Calculated properties

[PBE0-D3(BJ)/SMD//B3LYP-D4] Si–N bond-breaking reaction between H2SO4 and Si(NHSiH3)3-NH2 (silicon nitride in the cluster approximation) under aqueous conditions, 3 additional explicit water molecules, 1 M preassociated etchant, associative pathway (remark: this method missed its lab check): complexation free energy at 25 °C (reactant complex minus separated reactants) = -38.4 kJ/mol, relative Gibbs energy of intermediate 1 (adduct, 25 °C, separated reactants = 0) = -14.5 kJ/mol, G(TS2, 2 H transfers) − G(separated reactants) at 25 °C = -8.6 kJ/mol, G(INT2, adduct) − G(separated reactants) at 25 °C = -38.3 kJ/mol, ΔG(separated reactants → Si-N cleavage TS3) at 25 °C = -12.4 kJ/mol, Gibbs free energy change from the separated reactants to the product complex at 25 °C = -89.2 kJ/mol
[PBE0-D3(BJ)/SMD//B3LYP-D4] aqueous-phase Si–C bond cleavage by H2O in Si(CH2SiH3)2(OH)-CH2SiH3 (SiC or SiCO cluster model), 3 additional explicit water molecules, pure water, direct pathway without an adduct (remark: this method missed its lab check): complexation free energy at 25 °C (reactant complex minus separated reactants) = 8.1 kJ/mol, Gibbs energy of the transition state relative to the separated reactants (Si-O forms, Si-C breaks and H transfer, 25 °C) = 178.7 kJ/mol, Gibbs free energy change from the separated reactants to the product complex at 25 °C = -67.5 kJ/mol
[ωB97M-V/SMD//B3LYP-D4] aqueous oxidation of the Si-H bond of Si(OSiH3)3-H (a cluster model of silicon's native oxide) by H2O2 with HCl, +3 explicit H2O, [preassociated etchant] = 1 M, stepwise oxidation (remark: this method missed its lab check): complexation free energy at 25 °C (reactant complex minus separated reactants) = 38.2 kJ/mol, G_rel of the intermediate (adduct, 25 °C, separated reactants as reference) = 91.1 kJ/mol, ΔG(isolated reactants → TS2) at 25 °C (H-O forms while Si-H and O-O break in TS2) = 126.8 kJ/mol, Gibbs free energy change from the separated reactants to the product complex at 25 °C = -434.3 kJ/mol
[ωB97M-V/C-PCM//B3LYP-D4] Si-C bond-breaking step in wet etching of low-k SiCOH (modeled by the SiF3-CH3 cluster) by aqueous OH⁻, microsolvated by 6 extra waters, 1 mol/L etchant, associative route (remark: this method missed its lab check): complexation free energy at 25 °C (reactant complex minus separated reactants) = 33.6 kJ/mol, G_rel of the Si–O bond-forming, H-transfer transition state TS1 (25 °C, zero at separated reactants) = 41.3 kJ/mol, G_rel of the intermediate (adduct, 25 °C, separated reactants as reference) = -47.9 kJ/mol, Gibbs energy of the second transition state relative to the separated reactants (Si-O forms, Si-C breaks and H transfer, 25 °C) = 92.2 kJ/mol, Gibbs free energy change from the separated reactants to the product complex at 25 °C = -151.3 kJ/mol
[PBE0-D3(BJ)/SMD//B3LYP-D4] H3O⁺-assisted Si–O bond scission of Si(OH)3-OH by aqueous H3PO4, 3 additional explicit water molecules, 1 M preassociated etchant, associative pathway (remark: this method missed its lab check): complexation free energy at 25 °C (reactant complex minus separated reactants) = 7.0 kJ/mol, G_rel of the intermediate (adduct, 25 °C, separated reactants as reference) = 40.8 kJ/mol, ΔG_TS2 relative to the free reactants (Si-O breaking, T = 25 °C) = 47.3 kJ/mol, Gibbs free energy change from the separated reactants to the product complex at 25 °C = 7.3 kJ/mol
[ωB97M-V/C-PCM//B3LYP-D4] aqueous wet-etch step in which two HF together break the Si-O bond of the SiO2 model Si(OH)F2-OSiH3, 3 additional explicit water molecules, 1 M preassociated etchant, associative pathway (remark: this method missed its lab check): complexation free energy at 25 °C (reactant complex minus separated reactants) = 42.4 kJ/mol, relative Gibbs energy of TS1 (Si-F formation, 25 °C, separated reactants taken as zero) = 50.1 kJ/mol, relative Gibbs energy of intermediate 1 (adduct, 25 °C, separated reactants = 0) = 27.5 kJ/mol, G(TS2, 2 H transfers) − G(separated reactants) at 25 °C = 38.8 kJ/mol, G(INT2, adduct) − G(separated reactants) at 25 °C = 33.0 kJ/mol, Gibbs energy of the fourth transition state relative to the separated reactants (Si-F forms and H transfer, 25 °C) = 35.1 kJ/mol
[DLPNO-CCSD(T)/CBS//B3LYP-D4 plus ωB97M-V/SMD solvation] HF attack on a SiHF2-GeH3 cluster representing SiGe with Si–Ge bond rupture in aqueous medium, microsolvated by 3 extra waters, 1 mol/L etchant, associative route (remark: this method missed its lab check): complexation free energy at 25 °C (reactant complex minus separated reactants) = 33.6 kJ/mol, relative Gibbs energy of intermediate 1 (adduct, 25 °C, separated reactants = 0) = 25.6 kJ/mol, ΔG_TS2 relative to the free reactants (Si-Ge breaking, T = 25 °C) = 70.8 kJ/mol, G_rel of intermediate 2 after bond scission and attachment of a new group to the center (25 °C, reference: separated reactants) = 47.9 kJ/mol, G(TS3, 2 H transfers) − ΣG(isolated reactants) at 25 °C = 61.5 kJ/mol, Gibbs free energy change from the separated reactants to the product complex at 25 °C = -74.3 kJ/mol
[ωB97M-V/C-PCM//B3LYP-D4] aqueous-phase, H2PO4⁻-mediated Si–N hydrolysis of the SiN_x cluster model Si(OH)3-NH2, microsolvated by 3 extra waters, 1 mol/L etchant, associative route (remark: this method missed its lab check): complexation free energy at 25 °C (reactant complex minus separated reactants) = 16.4 kJ/mol, Gibbs energy change at 25 °C on going from the separated reactants to transition state 1 (Si-O formation accompanied by 2 H transfers) = 28.4 kJ/mol, G_rel of the intermediate (adduct, 25 °C, separated reactants as reference) = -9.1 kJ/mol, ΔG_TS2 relative to the free reactants (Si-N breaking, T = 25 °C) = 2.1 kJ/mol, Gibbs free energy change from the separated reactants to the product complex at 25 °C = -53.6 kJ/mol
[PBE0-D3(BJ)/SMD//B3LYP-D4] aqueous cleavage of the Si-O bond of SiF3-OSi(CH3)3 (a cluster model of a silylated oxide or low-k film) by water (helped by H3PO4), microsolvated by 3 extra waters, 1 mol/L etchant, associative route (remark: this method missed its lab check): complexation free energy at 25 °C (reactant complex minus separated reactants) = 30.3 kJ/mol, relative Gibbs energy of TS1 (Si-O formation, 25 °C, separated reactants taken as zero) = 48.8 kJ/mol, relative Gibbs energy of intermediate 1 (adduct, 25 °C, separated reactants = 0) = 25.1 kJ/mol, G(INT2, adduct) − G(separated reactants) at 25 °C = 22.4 kJ/mol, Gibbs energy ΔG of transition state 3 (hydrogen transfer step) with respect to infinitely separated reactants at 25 °C = 43.9 kJ/mol, relative Gibbs energy of intermediate 3 (adduct, 25 °C, separated reactants = 0) = 43.2 kJ/mol
[PBE0-D3(BJ)/SMD//B3LYP-D4] wet chemical oxidation of the Si-Sn bond in SiGeSn (cluster model SiH3-SnH3) by aqueous H2O2, 3 more waters included explicitly, 1 mol dm⁻³ etchant, oxidation proceeds stepwise (remark: this method missed its lab check): complexation free energy at 25 °C (reactant complex minus separated reactants) = 29.2 kJ/mol, Gibbs free energy of the first transition state (Si–O formation, Si–Sn cleavage and H transfer) relative to the separated reactants at 25 °C = 93.4 kJ/mol, intermediate free energy referenced to the free reactants (bond broken, entering group bonded to the centre, 25 °C) = 73.4 kJ/mol, Gibbs energy of the second transition state relative to the separated reactants (Sn-O forms, O-O breaks and 2 H transfers, 25 °C) = 109.0 kJ/mol, Gibbs free energy change from the separated reactants to the product complex at 25 °C = -387.7 kJ/mol
[ωB97M-V/SMD//B3LYP-D4] aqueous cleavage of the As-O bond of As(OH)2-OAs(OH)2 (a cluster model of the native oxide of a III-V compound of As) by HF2⁻, 3 additional explicit water molecules, 1 M etchant, direct pathway without adduct formation (remark: this method missed its lab check): complexation free energy at 25 °C (reactant complex minus separated reactants) = 3.8 kJ/mol, Gibbs energy at 25 °C of the activated complex (forming As···F, breaking As···O, transfer of H) minus that of the isolated reactants = 58.8 kJ/mol, Gibbs free energy change from the separated reactants to the product complex at 25 °C = 5.8 kJ/mol
[LC-ωPBE-D3(BJ)/SMD//B3LYP-D4] the aqueous cleavage of the Si-Si bond of SiH(SiH3)(OH)-SiH3 (a cluster model of silicon) by OH⁻, 3 further explicit waters, etchant at 1 mol/L, associative path (remark: this method missed its lab check): complexation free energy at 25 °C (reactant complex minus separated reactants) = -10.2 kJ/mol, relative Gibbs energy of TS1 (Si-O formation, 25 °C, separated reactants taken as zero) = 42.0 kJ/mol, relative Gibbs energy of intermediate 1 (adduct, 25 °C, separated reactants = 0) = 20.7 kJ/mol, Gibbs free energy ΔG at 25 °C of the second transition state, in which the Si–Si bond breaks, referenced to infinitely separated reactants = 35.2 kJ/mol, G_rel of intermediate 2 after bond scission and attachment of a new group to the center (25 °C, reference: separated reactants) = 14.0 kJ/mol, Gibbs energy ΔG of transition state 3 (hydrogen transfer step) with respect to infinitely separated reactants at 25 °C = 15.3 kJ/mol
[ωB97M-V/SMD//B3LYP-D4] reaction in which H2O2 oxidizes the Si-Si bond of the silicon model cluster SiH2(OH)-SiH2F in water, 3 more waters included explicitly, 1 mol dm⁻³ etchant, oxidation proceeds stepwise (remark: this method missed its lab check): complexation free energy at 25 °C (reactant complex minus separated reactants) = 16.2 kJ/mol, ΔG of the pre-cleavage intermediate measured from the separated reactants at 25 °C = 31.6 kJ/mol, Gibbs free energy of TS2 (Si–O bond formation, Si–Si and O–O bond cleavage, 2 H transfers) relative to the separated reactants at 25 °C = 68.0 kJ/mol, Gibbs free energy change from the separated reactants to the product complex at 25 °C = -555.0 kJ/mol
[r²SCAN-D4/SMD//B3LYP-D4] the aqueous cleavage of the Si-Si bond of Si(SiH3)2(OH)-SiH3 (a cluster model of silicon) by HF2⁻, 1 further explicit water, etchant at 1 mol/L, associative path (remark: this method missed its lab check; with so few waters the separated reactants lie too high, so the etchant seems too reactive): complexation free energy at 25 °C (reactant complex minus separated reactants) = 9.2 kJ/mol, relative Gibbs energy of TS1 (Si-F formation, 25 °C, separated reactants taken as zero) = 50.1 kJ/mol, relative Gibbs energy of intermediate 1 (adduct, 25 °C, separated reactants = 0) = 35.4 kJ/mol, G_rel of intermediate 2 after bond scission and attachment of a new group to the center (25 °C, reference: separated reactants) = 57.2 kJ/mol, Gibbs free energy change from the separated reactants to the product complex at 25 °C = -84.3 kJ/mol
[r²SCAN-D4/SMD//B3LYP-D4] reaction SiH2(OH)-Si(SiH3)3 + H2O (Si-Si cleavage, aqueous, Si cluster model), 3 additional explicit water molecules, pure water, direct pathway without an adduct (remark: this method missed its lab check): complexation free energy at 25 °C (reactant complex minus separated reactants) = 8.5 kJ/mol, Gibbs energy of activation Δ‡G at 25 °C for step 1 (silicon–oxygen bond formation, silicon–silicon bond cleavage and hydrogen transfer) referenced to the separated reactants = 70.6 kJ/mol, intermediate free energy referenced to the free reactants (bond broken, entering group bonded to the centre, 25 °C) = 37.5 kJ/mol, Gibbs free energy change from the separated reactants to the product complex at 25 °C = -66.8 kJ/mol
[LC-ωPBE-D3(BJ)/SMD//B3LYP-D4] HBr attack on a Sn(OH)3-OSn(OH)3 cluster representing SnO2 with Sn–O bond rupture in aqueous medium, explicit solvation by 3 extra waters, 1 molar etchant in preassociated form, bond from metal to entering group formed first (remark: this method missed its lab check; includes the metal's uptake of water; the metal may hold too few waters; forms with a further bridge, which can be much lower, were left out): complexation free energy at 25 °C (reactant complex minus separated reactants) = -85.7 kJ/mol, G_rel of the Sn–Br bond-forming, H-transfer transition state TS1 (25 °C, zero at separated reactants) = -62.9 kJ/mol, Gibbs free energy of the intermediate (bond intact, new non-water ligand on the metal) relative to the separated reactants at 25 °C = -128.2 kJ/mol, ΔG_TS2 relative to the free reactants (Sn-O breaking, T = 25 °C) = -78.0 kJ/mol, Gibbs free energy change from the separated reactants to the product complex at 25 °C = -81.9 kJ/mol
[r²SCAN-D4/SMD//B3LYP-D4] wet chemical oxidation of the Ge-Si bond in SiGe (cluster model Ge(OH)3-SiH3) by aqueous H2O2, 3 more waters included explicitly, 1 mol dm⁻³ etchant, oxidation proceeds stepwise (remark: this method missed its lab check): complexation free energy at 25 °C (reactant complex minus separated reactants) = 13.9 kJ/mol, Gibbs energy change at 25 °C on going from the separated reactants to transition state 1 (Si-O formation accompanied by 2 H transfers) = 54.2 kJ/mol, ΔG(IM1) vs. separated reactants (bond intact, 25 °C) = 55.5 kJ/mol, G(TS2) − G(separated reactants) for Ge–Si bond breaking with H transfer at 25 °C = 59.6 kJ/mol, G_rel of Int2 (bond cleaved without replacement, T = 25 °C, isolated reactants as zero) = -8.6 kJ/mol, G(TS3) − ΣG(isolated reactants) for Si–O bond making with H transfer at 25 °C = 36.5 kJ/mol
[r²SCAN-D4/SMD//B3LYP-D4] aqueous cleavage of the Si-H bond of SiH(SiH3)2-H (a cluster model of silicon) by HF with HCl, microsolvated by 3 additional H2O, c(preassociated etchant) = 1 mol/L, direct path without an adduct (remark: this method missed its lab check): complexation free energy at 25 °C (reactant complex minus separated reactants) = 30.7 kJ/mol, ΔG‡ vs. separated reactants (Si–F formation, Si–H cleavage, 3 H transfers, 25 °C) = 86.2 kJ/mol, Gibbs free energy change from the separated reactants to the product complex at 25 °C = -35.5 kJ/mol
[LC-ωPBE-D3(BJ)/SMD//B3LYP-D4] H3O⁺-assisted cleavage of the Si-O bond in the HSQ model cluster SiH(OH)2-OSiH3 by aqueous HF, 3 additional explicit water molecules, 1 M preassociated etchant, associative pathway (remark: this method missed its lab check): complexation free energy at 25 °C (reactant complex minus separated reactants) = 31.3 kJ/mol, G_rel of the Si–F bond-forming, H-transfer transition state TS1 (25 °C, zero at separated reactants) = 64.6 kJ/mol, relative Gibbs energy of intermediate 1 (adduct, 25 °C, separated reactants = 0) = 43.9 kJ/mol, TS2 free energy referenced to the free reactants (H-transfer step, T = 25 °C) = 47.8 kJ/mol, G(INT2, adduct) − G(separated reactants) at 25 °C = 41.2 kJ/mol, Gibbs free energy change from the separated reactants to the product complex at 25 °C = 17.9 kJ/mol
[ωB97M-V/C-PCM//B3LYP-D4] the aqueous cleavage of the Si-Ge bond of Si(GeH3)2F-GeH3 (a cluster model of SiGe) by HF, 3 further explicit waters, etchant at 1 mol/L, associative path (remark: this method missed its lab check): complexation free energy at 25 °C (reactant complex minus separated reactants) = 32.6 kJ/mol, Gibbs energy change at 25 °C on going from the separated reactants to transition state 1 (Si-F formation accompanied by 2 H transfers) = 46.9 kJ/mol, G_rel of the intermediate (adduct, 25 °C, separated reactants as reference) = 43.4 kJ/mol, G(TS2) − G(separated reactants) for Si–Ge bond breaking with H transfer at 25 °C = 92.3 kJ/mol, Gibbs free energy change from the separated reactants to the product complex at 25 °C = -57.0 kJ/mol
[LC-ωPBE-D3(BJ)/SMD//B3LYP-D4] aqueous cleavage of the Si-O bond of Si(OH)3-OC2H5 (a cluster model of deposited SiO2) by F⁻, microsolvated by 3 extra waters, 1 mol/L etchant, associative route (remark: this method missed its lab check): complexation free energy at 25 °C (reactant complex minus separated reactants) = 18.2 kJ/mol, relative Gibbs energy of TS1 (Si-F formation, 25 °C, separated reactants taken as zero) = 49.8 kJ/mol, G_rel of the intermediate (adduct, 25 °C, separated reactants as reference) = 32.8 kJ/mol, G_rel of the second TS (Si–O bond rupture with 2 H transfers, 25 °C, isolated reactants = 0) = 82.8 kJ/mol, Gibbs free energy change from the separated reactants to the product complex at 25 °C = 34.7 kJ/mol
[r²SCAN-D4/SMD//B3LYP-D4] Ti–O bond cleavage by HF in the titanium silicate cluster model Ti(OH)3-OSi(OH)3 in aqueous solution, extra explicit waters: 3, etchant: 1 M, path: new group binds to the metal first (remark: this method missed its lab check; includes the metal's uptake of water; the metal may hold too few waters; forms with a further bridge, which can be much lower, were left out): complexation free energy at 25 °C (reactant complex minus separated reactants) = -0.4 kJ/mol, G_rel of the Ti–F bond-forming, H-transfer transition state TS1 (25 °C, zero at separated reactants) = 10.0 kJ/mol, ΔG of the first intermediate (bond unbroken, new non-aqua ligand on the metal) vs. separated reactants at 25 °C = -36.8 kJ/mol, TS2 free energy referenced to the free reactants (H-transfer step, T = 25 °C) = -6.3 kJ/mol, second-intermediate free energy referenced to the free reactants (bond not yet broken, entering group other than water bonded to the metal, 25 °C) = -4.3 kJ/mol, ΔG(separated reactants → Ti-O cleavage TS3) at 25 °C = -1.9 kJ/mol
[r²SCAN-D4/SMD//B3LYP-D4] aqueous-phase rupture of the Si–O linkage by H2O, facilitated by H3PO4, in tin silicate modeled as the cluster Si(OH)3-OSn(OH)3, microsolvated by 3 extra waters, 1 mol/L etchant, associative route (remark: this method missed its lab check; includes the metal's uptake of water; the metal may hold too few waters; forms with a further bridge, which can be much lower, were left out): complexation free energy at 25 °C (reactant complex minus separated reactants) = -52.4 kJ/mol, relative Gibbs energy of TS1 (Si-O formation, 25 °C, separated reactants taken as zero) = 12.8 kJ/mol, relative Gibbs energy of intermediate 1 (adduct, 25 °C, separated reactants = 0) = 1.0 kJ/mol, TS2 free energy referenced to the free reactants (H-transfer step, T = 25 °C) = 0.2 kJ/mol, G(INT2, adduct) − G(separated reactants) at 25 °C = 3.8 kJ/mol, relative Gibbs energy of intermediate 3 (adduct, 25 °C, separated reactants = 0) = -9.6 kJ/mol
[ωB97M-V/C-PCM//B3LYP-D4] aqueous cleavage of the B-N bond of B(NH2)(OH)-NHB(NH2)2 (a cluster model of boron nitride) by HF with H3O⁺, 3 additional explicit water molecules, 1 M preassociated etchant, associative pathway (remark: this method missed its lab check): complexation free energy at 25 °C (reactant complex minus separated reactants) = -21.9 kJ/mol, relative Gibbs energy of TS1 (B-F formation, 25 °C, separated reactants taken as zero) = -16.7 kJ/mol, relative Gibbs energy of intermediate 1 (adduct, 25 °C, separated reactants = 0) = -82.2 kJ/mol, G(TS2, 3 H transfers) − G(separated reactants) at 25 °C = -26.8 kJ/mol, G(INT2, adduct) − G(separated reactants) at 25 °C = -95.6 kJ/mol, Gibbs free energy change from the separated reactants to the product complex at 25 °C = -108.5 kJ/mol
[LC-ωPBE-D3(BJ)/SMD//B3LYP-D4] aqueous cleavage of the Si-Si bond of SiH2(OH)-SiH2CH3 (a cluster model of carbon-doped silicon) by F⁻, microsolvated by 3 extra waters, 1 mol/L etchant, associative route (remark: this method missed its lab check): complexation free energy at 25 °C (reactant complex minus separated reactants) = 24.7 kJ/mol, relative Gibbs energy of intermediate 1 (adduct, 25 °C, separated reactants = 0) = 42.4 kJ/mol, Gibbs free energy ΔG at 25 °C of the second transition state, in which the Si–Si bond breaks, referenced to infinitely separated reactants = 105.2 kJ/mol, G_rel of intermediate 2 after bond scission and attachment of a new group to the center (25 °C, reference: separated reactants) = 98.4 kJ/mol, G(TS3, 2 H transfers) − ΣG(isolated reactants) at 25 °C = 97.9 kJ/mol, Gibbs free energy change from the separated reactants to the product complex at 25 °C = -55.1 kJ/mol
[PBE0-D3(BJ)/SMD//B3LYP-D4] Si–N bond cleavage in Si(NH2)3-NHCH3 (a cluster model of SiCN) by F⁻ in aqueous solution, microsolvated by 3 extra waters, 1 mol/L etchant, associative route (remark: this method missed its lab check): complexation free energy at 25 °C (reactant complex minus separated reactants) = 22.7 kJ/mol, relative Gibbs energy of TS1 (Si-F formation, 25 °C, separated reactants taken as zero) = 75.3 kJ/mol, relative Gibbs energy of intermediate 1 (adduct, 25 °C, separated reactants = 0) = 52.2 kJ/mol, G(INT2, adduct) − G(separated reactants) at 25 °C = 34.5 kJ/mol, ΔG(separated reactants → Si-N cleavage TS3) at 25 °C = 57.3 kJ/mol, Gibbs free energy change from the separated reactants to the product complex at 25 °C = 4.2 kJ/mol
[PBE0-D3(BJ)/SMD//B3LYP-D4] NH3 attack on an In(OH)2(H2O)-OIn(OH)2(H2O) cluster representing In2O3 with In–O bond rupture in aqueous medium, extra explicit waters: 3, etchant: 1 M, path: new group binds to the metal first (remark: this method missed its lab check; includes the metal's uptake of water; the metal may hold too few waters; forms with a further bridge, which can be much lower, were left out): complexation free energy at 25 °C (reactant complex minus separated reactants) = -33.5 kJ/mol, relative Gibbs energy of TS1 (In-N formation, 25 °C, separated reactants taken as zero) = -5.4 kJ/mol, Gibbs free energy of the intermediate (bond intact, new non-water ligand on the metal) relative to the separated reactants at 25 °C = -53.3 kJ/mol, ΔG_TS2 relative to the free reactants (In-O breaking, T = 25 °C) = -16.7 kJ/mol, Gibbs free energy change from the separated reactants to the product complex at 25 °C = -29.3 kJ/mol
[r²SCAN-D4/SMD//B3LYP-D4] the aqueous cleavage of the Si-H bond of Si(GeH3)(SiH3)2-H (a cluster model of SiGe) by HF2⁻, 3 further explicit waters, etchant at 1 mol/L, direct path with no adduct (remark: this method missed its lab check): complexation free energy at 25 °C (reactant complex minus separated reactants) = 31.0 kJ/mol, Gibbs free energy of activation for Si–F bond formation, Si–H bond cleavage and H transfer at 25 °C relative to the separated reactants = 85.6 kJ/mol, Gibbs free energy change from the separated reactants to the product complex at 25 °C = -27.3 kJ/mol
[ωB97M-V/C-PCM//B3LYP-D4] reaction in which H2SO4 cleaves the Ti–N bond of Ti(OH)3-NHTi(OH)3, a model fragment of an oxidised titanium nitride surface, in an aqueous medium, explicit solvation by 3 extra waters, 1 molar etchant in preassociated form, bond from metal to entering group formed first (remark: this method missed its lab check; includes the metal's uptake of water; the metal may hold too few waters; forms with a further bridge, which can be much lower, were left out): complexation free energy at 25 °C (reactant complex minus separated reactants) = -75.2 kJ/mol, relative Gibbs energy of TS1 (Ti-O formation, 25 °C, separated reactants taken as zero) = -79.2 kJ/mol, ΔG of the first intermediate (bond unbroken, new non-aqua ligand on the metal) vs. separated reactants at 25 °C = -129.0 kJ/mol, Gibbs energy of the Ti–O bond-forming transition state (TS2) at 25 °C measured from the reactants at infinite separation = -88.3 kJ/mol, second-intermediate free energy referenced to the free reactants (bond not yet broken, entering group other than water bonded to the metal, 25 °C) = -125.3 kJ/mol, Gibbs free energy change from the separated reactants to the product complex at 25 °C = -164.0 kJ/mol
[ωB97M-V/C-PCM//B3LYP-D4] HF-induced Si–H bond breaking in the SiGeSn model cluster Si(SiH3)(SnH3)(OH)–H in water, microsolvated by 3 extra waters, 1 mol/L etchant, associative route (remark: this method missed its lab check): complexation free energy at 25 °C (reactant complex minus separated reactants) = 23.7 kJ/mol, Gibbs energy change at 25 °C on going from the separated reactants to transition state 1 (Si-F formation accompanied by 2 H transfers) = 62.9 kJ/mol, G_rel of the intermediate (adduct, 25 °C, separated reactants as reference) = 50.1 kJ/mol, free energy of the second transition state (Si–H bond breaking and hydrogen transfer) with respect to the isolated reactants at 25 °C = 74.4 kJ/mol, Gibbs free energy change from the separated reactants to the product complex at 25 °C = -71.5 kJ/mol
[ωB97M-V/SMD//B3LYP-D4] aqueous reaction of the OH⁻ ion with Hf(OH)3-NHHf(OH)3 (a model cluster for the oxidised surface of hafnium nitride) that breaks the Hf–N bond, hydrolysis reaction, 3 additional explicit waters, etchant concentration 1 mol/L (remark: this method missed its lab check; includes the metal's uptake of water; the metal may hold too few waters; forms with a further bridge, which can be much lower, were left out): complexation free energy at 25 °C (reactant complex minus separated reactants) = -181.5 kJ/mol, G(TS) − ΣG(isolated reactants) for Hf–N bond cleavage at 25 °C = -133.9 kJ/mol, Gibbs free energy change from the separated reactants to the product complex at 25 °C = -203.5 kJ/mol
[DLPNO-CCSD(T)/CBS//B3LYP-D4 plus ωB97M-V/SMD solvation] silicon–carbon bond cleavage by the F⁻ ion in water for SiC or SiCO modeled as the cluster SiF3-CH2SiH3, microsolvated by 3 extra waters, 1 mol/L etchant, associative route (remark: this method missed its lab check): complexation free energy at 25 °C (reactant complex minus separated reactants) = 35.5 kJ/mol, relative Gibbs energy of intermediate 1 (adduct, 25 °C, separated reactants = 0) = -8.8 kJ/mol, Gibbs energy of the Si–O bond-forming transition state (TS2) at 25 °C measured from the reactants at infinite separation = 17.7 kJ/mol, G(INT2, adduct) − G(separated reactants) at 25 °C = 19.6 kJ/mol, Gibbs energy of the third transition state relative to the separated reactants (Si-C breaks and H transfer, 25 °C) = 122.2 kJ/mol, Gibbs free energy change from the separated reactants to the product complex at 25 °C = -98.8 kJ/mol